1. adsorbed BOC(CF₃)(CHC(CF₃)(O)) on Cu(111): rev-vdW-DF2 shortest bond from adsorbate B to surface Cu 2.02 Å, shortest bond from adsorbate O to surface Cu 2.12 Å, B-O bond length within the adsorbate 1.35 Å, longest O-C bond length within the adsorbate 1.34 Å, longest C-C bond length within the adsorbate 1.55 Å, longest C-F bond length within the adsorbate 1.36 Å